Calculated properties

DFT (PBEsol) gives Ga4N2PAs (R3m) (on the lattice of Al4N2PAs) (remark: without LO-TO splitting) a highest optical phonon frequency at Γ of 625 cm-1.
hybrid DFT (HSE06) predicts that Mg5HgS3Se3 (P3m1) (remark: without LO-TO splitting) has a highest optical phonon frequency at Γ of 388 cm-1.
PET-OMat-S (machine-learned potential) gives Ni3MnS4 (P-43m) (remark: without LO-TO splitting) a highest optical phonon frequency at Γ of 426 cm-1.
optB88-vdW predicts that Cu2NiAl3 (P4/mmm) (remark: without LO-TO splitting) has a highest optical phonon frequency at Γ of 330 cm-1.